Simulation summary

## In-substituted Ga0.75Sc0.25N in the rocksalt structure (In cation-site fraction 4.17%), stress-free, one quasi-random Ga34Sc12In2N48 cell
DFT (LDA) results
remark: the same calculation in r2SCAN+rVV10 missed its lab check
energy relative to the wurtzite-type (B4) structure: 440.9 meV per formula unit